According to TASK, As on In's site near the interface of Al2O3 on In-terminated InAs(001) (6.8 Å into the InAs from interface 1, the upper cation-terminated (001) face of InAs against Al2O3, at a site bonded to 4 As) (remark: one site in one model; shallow levels aren't counted) has a stable charge state q at E_F = E_V (InAs) of 2 e and a stable charge state at the CBM of InAs of 0.00 e.